crystal & symmetry & case & method & remark & density of states N(E) averaged over approximately EF ± 0.2 eV [states/eV per atom] \\
\hline
TiMoSe2Te2 & P3m1 & +1.6% biaxial strain in the (0001) plane & rev-vdW-DF2 & doubtful: the average over energy may be far from the value at the Fermi level itself, and can even change the other way & 0.346 \\